First-principles data

We ran r²SCAN with HSE06 band edges on Ga on Si's site in SrGa2Si2O8 [C2/c] (site 8f at 0.14 0.42 0.9) (remark: From another starting structure this defect rearranged the whole cell, so a lower form exists, its energies are upper limits, and its levels may be wrong) and found that its zero-phonon line (ZPL) for electron capture at q = 0 is 3.89 eV, its relaxation energy for electron capture in charge state 0 is 1.41 eV, its avg. phonon energy (e⁻ capture at q = 0) is 53 meV, its HR factor S, lower limit (e⁻ capture, charge state 0) is 26.4, its classical energy barrier to non-radiative electron capture by the defect in charge state 0 is 1.09 eV and its vertical emission energy for radiative electron capture by the 0 state is 2.48 eV.